First-principles data

- Pd₈B₂As (No. 12): DFT-r2SCAN worst-axis ρ0λ 17.9 ×10⁻¹⁶ Ω m²
- RuPt2 (Cmcm): DFT-r2SCAN worst-axis ρ0λ 9.03 ×10⁻¹⁶ Ω m²
- Ag₄Al (No. 87): DFT-r2SCAN worst-axis ρ0λ 9.28 ×10⁻¹⁶ Ω m²
- CaAuZn₅ (No. 62): DFT-r2SCAN worst-axis ρ0λ 46.9 ×10⁻¹⁶ Ω m²
- V₃Ni₄Si₄ (No. 71): DFT-r2SCAN worst-axis ρ0λ 76.2 ×10⁻¹⁶ Ω m²
- BaCoAm₂S₅ (No. 140): DFT-r2SCAN worst-axis ρ0λ 126 ×10⁻¹⁶ Ω m², current spin polarization 100 %
- La₃Y₂ (No. 166): DFT-r2SCAN worst-axis ρ0λ 24.3 ×10⁻¹⁶ Ω m², current spin polarization -6 %
- InGa₁₄Sn (No. 38): DFT-r2SCAN worst-axis ρ0λ 14.3 ×10⁻¹⁶ Ω m²
- SrCa2Ag2Sn2 (R-3m): DFT-r2SCAN worst-axis ρ0λ 153 ×10⁻¹⁶ Ω m²
- Mg₆FeGa₂ (No. 189): DFT-r2SCAN worst-axis ρ0λ 22.1 ×10⁻¹⁶ Ω m²
- Ti₆NiZn₅ (No. 71): DFT-r2SCAN worst-axis ρ0λ 45.9 ×10⁻¹⁶ Ω m²
- Ti₂Nb₅Mo₄ (No. 12): DFT-r2SCAN worst-axis ρ0λ 10.3 ×10⁻¹⁶ Ω m²
- Sr2Pt3Al4Si (P-4m2): DFT-r2SCAN worst-axis ρ0λ 52.0 ×10⁻¹⁶ Ω m²
- BaSrCu4Si2 (P-6m2): DFT-r2SCAN worst-axis ρ0λ 32.7 ×10⁻¹⁶ Ω m²
- La6TeSe3S2 (C2/m): r²SCAN+rVV10 worst-axis ρ0λ 23.2 ×10⁻¹⁶ Ω m²
- BaLaIn₆ (No. 25): DFT-r2SCAN worst-axis ρ0λ 44.4 ×10⁻¹⁶ Ω m²
- ZrAs₂ (No. 129): DFT-r2SCAN worst-axis ρ0λ 47.1 ×10⁻¹⁶ Ω m²
- Ti₄Mn₃Ga (No. 123): DFT-r2SCAN worst-axis ρ0λ 45.6 ×10⁻¹⁶ Ω m², current spin polarization -7 %
- PdGaO₂ (No. 166): DFT-r2SCAN worst-axis ρ0λ 315 ×10⁻¹⁶ Ω m²
- Au₄In₃Si (No. 25): DFT-r2SCAN worst-axis ρ0λ 19.2 ×10⁻¹⁶ Ω m²
- ZrVW (No. 74): DFT-r2SCAN worst-axis ρ0λ 13.1 ×10⁻¹⁶ Ω m²
- RuPdZnGa (No. 47): DFT-r2SCAN worst-axis ρ0λ 18.9 ×10⁻¹⁶ Ω m²
- Ba₂Mg₆Ag₃ (No. 189): DFT-r2SCAN worst-axis ρ0λ 24.0 ×10⁻¹⁶ Ω m²
- Mn₅Sn (No. 65): DFT-r2SCAN worst-axis ρ0λ 25.6 ×10⁻¹⁶ Ω m²